Computed values

Formula	Space group	System	Theory	Result
wurtzite MgSe	-	+1.5% uniaxial strain along [1-100]	PBEsol	lowest zone-center optical phonon frequency (negative if imaginary) 54.17 cm-1
Mg2TaAlB8	P6/mmm	-	HSE06	lowest zone-center optical phonon frequency (negative if imaginary) 88.50 cm-1
Al2PAs	R3m	-	LDA	lowest zone-center optical phonon frequency (negative if imaginary) 85.97 cm-1
Hg2Zn3SSe4	R3m	-	r2SCAN	lowest zone-center optical phonon frequency (negative if imaginary) 15.71 cm-1
RhSn2	Fm-3m	+2% biaxial strain in the (001) plane, other dimensions held	HSE06	lowest zone-center optical phonon frequency (negative if imaginary) 126.8 cm-1
AuSnSb2	Cmmm	at 2 GPa	HSE06	lowest zone-center optical phonon frequency (negative if imaginary) 59.24 cm-1
CaMgBiI	R-3m	-	rVV10	lowest zone-center optical phonon frequency (negative if imaginary) 32.19 cm-1
TlSe-type InGaTe2	-	at 4 GPa	LDA	lowest zone-center optical phonon frequency (negative if imaginary) 35.01 cm-1
AlGe2Sb	I-42d	+0.8% biaxial strain in the (001) plane	HSE06	lowest zone-center optical phonon frequency (negative if imaginary) 69.09 cm-1
AlB2-type HfB2	-	+2% uniaxial strain along [1-100]	SOGGA	lowest zone-center optical phonon frequency (negative if imaginary) 446.3 cm-1
AgCuGa2Te3S	Cm	+3% biaxial strain in the (001) plane, other dimensions held	r2SCAN	lowest zone-center optical phonon frequency (negative if imaginary) 48.43 cm-1
AlB2-type MgB2	P6/mmm	-	CHGNet 0.3.0 (machine-learned potential)	lowest zone-center optical phonon frequency (negative if imaginary) 241.9 cm-1
Na2ZnSnCl6	R3	on the lattice of Na2CdSnCl6	r2SCAN	lowest zone-center optical phonon frequency (negative if imaginary) 29.70 cm-1
AgCu2SbTe4	I-42m	at 6 GPa	PBEsol	lowest zone-center optical phonon frequency (negative if imaginary) 14.45 cm-1
Ga3AlBSb5	Imm2	-	r2SCAN	lowest zone-center optical phonon frequency (negative if imaginary) 46.69 cm-1; mean phonon thermal conductivity κph at a temperature of 300 K 19.53 W m⁻¹ K⁻¹; κl,avg (300 K, no isotope scattering) 20.04 W m⁻¹ K⁻¹
Cd4MgSeTe4	I-4m2	-	r2SCAN	lowest zone-center optical phonon frequency (negative if imaginary) 30.24 cm-1